Simulation summary

1. Ag2MnBr6 (space group Pnnm): HSE06 hybrid DFT calculated gap of one spin 4.29 eV
2. LaTiAsO (space group P4/nmm): r2SCAN meta-GGA wavelength (dip in reflectance) 630 nm, reflectance (dip in reflectance) 21 %
3. Zr2Co3Zn (space group R-3m): r2SCAN meta-GGA colour CIELAB (L*) 80, colour CIELAB (a*) 0.00, colour CIELAB (b*) 1, colour CIELAB (C*) 1
4. Cs2SCl6 (space group Fm-3m): r²SCAN+rVV10 electron density of states mass 1.6 m_e, effective density of conduction states at 300 K 5.1e+19 per cm³, distance to the next conduction band 0.80 eV, hole mass 2.8 m_e, hole density of states mass 9.5 m_e, effective density of valence states at 300 K 7.4e+20 per cm³